DFT results

When the reaction O-H* + MoO2Cl2 → O-MoO2Cl* + HCl at a full inhibitor layer of (dimethylamino)trimethylsilane (bound by SiMe3(NMe2) + H* → SiC3H9* + C2H7N; 2.5 per nm²), less one molecule per cell, on hydroxylated SiO2(101) in the α-cristobalite phase with 4.9 single (Q³) silanol sites per nm² (1.63 nm² cell) is calculated with optB88-vdW//r2SCAN+rVV10 (remark: not checked against measurements), the transition-state energy (relative to the separated reactants) is 0.01 eV, the activation barrier (from the adsorbed state) is 0.82 eV, the reaction energy (from the separated reactants to the adsorbed products) is -0.35 eV and the reaction energy (from the separated reactants to the separated products) is -0.17 eV.